an adlayer of NO on Mo/Si-terminated tetragonal MoSi2(110), 1.25 nm² cell by harmonic free energies on optB88-vdW//rev-vdW-DF2 (remark: not checked against measurements; rough, and ignores reactions) => thermodynamic equilibrium coverage (T = 200 °C, p = 10 Pa NO) 8.0 per nm², thermodynamic equilibrium coverage (T = 300 °C, p = 10 Pa NO) 8.0 per nm², thermodynamic equilibrium coverage (T = 400 °C, p = 10 Pa NO) 8.0 per nm²
layer of atomically adsorbed Cl on the (010) facet of ScSi terminated by scandium and silicon (indexed with c < a < b), periodic surface cell of 1.16 square nanometres by harmonic free energies on RPBE//rev-vdW-DF2 (remark: not checked against measurements; rough, and ignores reactions) => thermodynamic equilibrium coverage (T = 400 °C, p = 10 Pa Cl₂) 6.9 per nm²
NO-covered Si/Ti-terminated C54-TiSi₂(131) (a < b < c setting), periodic surface cell of 1.11 square nanometres by harmonic free energies on rev-vdW-DF2 (remark: not checked against measurements; rough, and ignores reactions; a lower bound, as no denser layer was counted) => thermodynamic equilibrium coverage (T = 200 °C, p = 10 Pa NO) 10.9 per nm², thermodynamic equilibrium coverage (T = 300 °C, p = 10 Pa NO) 7.2 per nm², thermodynamic equilibrium coverage (T = 400 °C, p = 10 Pa NO) 7.2 per nm²
NH₃ adlayer on the Ni(111) surface, periodic surface cell of 0.85 square nanometres by harmonic free energies on optB88-vdW//rev-vdW-DF2 (remark: not checked against measurements; rough, and ignores reactions) => thermodynamic equilibrium coverage (T = 200 °C, p = 10 Pa NH₃) 0.0 per nm², thermodynamic equilibrium coverage (T = 300 °C, p = 10 Pa NH₃) 0.0 per nm², thermodynamic equilibrium coverage (T = 400 °C, p = 10 Pa NH₃) 0.0 per nm²